Simulation summary

CaAuAs (11-20) surface in No. 186, 11.0-Å-thick slab by PBEsol → ionisation energy 4.05 eV